At the transition-state theory on rev-vdW-DF2//r²SCAN+rVV10 level, the reaction O-[C3H9Si]* + Hf(NO3)4 → O-Hf(NO3)3* + [C3H9Si]NO3 at a full inhibitor layer of (dimethylamino)trimethylsilane (bound by SiMe3(NMe2) + H* → SiC3H9* + C2H7N; 2.8 per nm²), less one molecule per cell, on amorphous SiO2 with 4.1 OH per nm² (1.45 nm² cell, gas at 10 Pa) (remark: not checked against measurements; one patch of a glass that a learned potential made; the slab has a lower form; with estimated vibrations) shows a log10 of the net rate per site in s⁻¹, ignoring competing reactions (150 °C) of -18.7, a log10 of the net rate per site in s⁻¹, ignoring competing reactions (250 °C) of -15.7 and a log10 of the net rate per site in s⁻¹, ignoring competing reactions (350 °C) of -13.7.